First-principles data

PBE0 gives cubic perovskite TlMnCl3 (Pm-3m) an isotropic modulus of rigidity of 17.4 GPa, a Young's modulus of a randomly oriented polycrystal of 44.8 GPa, an aggregate Poisson's ratio of 0.290, a C11 of 61.3 GPa, a C12 of 22.7 GPa and a C13 of 22.7 GPa.